Calculations on SnOs2MnSc2 (P-3m1, trigonal) with MACE-MPA-0 (machine-learned potential) yield a shear modulus (Hill average) of 79.51 GPa, a Young's modulus (Hill average) of 202.1 GPa, an elastic constant C11 of 263.5 GPa, an elastic constant C12 of 87.70 GPa, an elastic constant C13 of 85.83 GPa and an elastic constant C33 of 278.5 GPa.
Calculations on B4NP2As (Pmm2, orthorhombic) with PBEsol yield a shear modulus (Hill average) of 145.7 GPa, a Young's modulus (Hill average) of 345.9 GPa, a Poisson's ratio (Hill average) of 0.187, a Vickers hardness (empirical estimate) of 22.00 GPa and a longitudinal speed of sound in a polycrystal of 9.938 km/s.
With SevenNet-0 (machine-learned potential), we obtain for GaSrB2S2O4 (P-1, triclinic) (remark: doubtful: it relaxed to a cell whose proportions differ from the given one's by over 8%) a shear modulus (Hill average) of 30.29 GPa, a Young's modulus (Hill average) of 78.90 GPa, a highest zone-centre vibration of the computed cell of 1326 cm⁻¹, an energy of mixing from SrGaB2O6 and SrGaB2S6 in the R-3 structure of -34.18 meV/atom, a Poisson's ratio (Hill average) of 0.302 and a longitudinal speed of sound in a polycrystal of 5.516 km/s.
With PBEsol, we obtain for SrN3Cl (P2_1/m, monoclinic) a shear modulus (Hill average) of 24.51 GPa, a Young's modulus (Hill average) of 62.35 GPa, a highest zone-centre vibration of the computed cell of 2152 cm⁻¹, a Poisson's ratio (Hill average) of 0.272, a longitudinal speed of sound in a polycrystal of 4.849 km/s and a transverse speed of sound in a polycrystal of 2.716 km/s.
Calculations on Pd2YSi2 (I4/mmm, tetragonal) with PET-OMAD-S (machine-learned potential) yield a shear modulus (Hill average) of 52.53 GPa, a Young's modulus (Hill average) of 139.3 GPa, an elastic constant C11 of 190.9 GPa, an elastic constant C12 of 77.35 GPa, an elastic constant C13 of 118.7 GPa and an elastic constant C33 of 208.7 GPa.
Calculations on Al4Pt5W (P4/mmm, tetragonal) with SevenNet-l3i5 (machine-learned potential) yield a shear modulus (Hill average) of 31.43 GPa, a Young's modulus (Hill average) of 89.12 GPa, an elastic constant C11 of 236.3 GPa, an elastic constant C12 of 182.8 GPa, an elastic constant C13 of 144.3 GPa and an elastic constant C33 of 222.1 GPa.
Calculations on Al3Ga5Sb8 (Amm2, orthorhombic) with PET-OMAD-S (machine-learned potential) yield a shear modulus (Hill average) of 27.31 GPa, a Young's modulus (Hill average) of 68.94 GPa, a Poisson's ratio (Hill average) of 0.262, a Vickers hardness (empirical estimate) of 4.123 GPa, a longitudinal speed of sound in a polycrystal of 4.089 km/s and a transverse speed of sound in a polycrystal of 2.321 km/s.
With PET-MAD-S 1.6+D3(BJ) (machine-learned potential), we obtain for Al2InP2As (P3m1, trigonal) a shear modulus (Hill average) of 38.17 GPa, a Young's modulus (Hill average) of 97.32 GPa, an elastic constant C11 of 130.2 GPa, an elastic constant C12 of 47.22 GPa, an elastic constant C13 of 37.03 GPa and an elastic constant C33 of 145.0 GPa.